When an O atom (bonded to 3 Si at 1.76 to 1.79 Å; 2.5 Å from the defect's centre; 2.3 Å into the Si from the interface) at interstitial H (charge +1; 0.9 Å into the Si from the interface) in a stack of Si4O5N2 on Si(001) is calculated with r2SCAN ΔSCF on HSE06 geometries (remark: atoms' shifts narrowly missed their lab check; one small model of the interface), the O 1s chemical shift relative to the same atom in the absence of the defect is 2.14 eV.

We ran LAK on r2SCAN geometries on an O atom (neighbours Ga at 1.88 Å (which has 4 O), Ga at 1.94 Å (4 O), Ga at 2.15 Å (5 O); 2.92 Å from the defect) at an O vacancy (charge +1; the missing O was bonded to 3 In and 1 Ga; nearest metals Ga at 1.9 Å, In at 2.3 Å, In at 2.6 Å, In at 2.6 Å and Ga at 3.2 Å) in a-In–Ga–Zn–O with cation ratio In:Ga:Zn = 1:4:1 (remark: not checked against measurements; a learned potential made the glass; this form is never the stable one in HSE06) and found that its ¹⁷O Fermi contact term is -64.7 MHz, its smallest-magnitude ¹⁷O A-tensor principal component is -54.6 MHz, its ¹⁷O hyperfine principal value (intermediate in magnitude) is -54.9 MHz and its principal value of A(¹⁷O) with the largest magnitude is -84.6 MHz.